compound  case  method  smallest distance between an manganese atom and any molybdenum atom [Å]  net Bader charge of the Mn solute atom [e]  expansion normal to the boundary relative to the clean boundary [Å]
bcc Mo Σ3 (111)[1-10] symmetric tilt GB with Mn at the boundary  substitutional at Mo site, 2.91 solute atoms/nm²  r²SCAN  2.36  -0.19  -0.15